Compound, Space group, Method, net magnetic moment μ [μ_B/atom]
orthorhombic Mg14SiTe16, "Cmm2, no. 35", r2SCAN+rVV10, 0.00
RbNaNi2RhPtAl2Si2, Pmm2, r2SCAN+rVV10, 0.00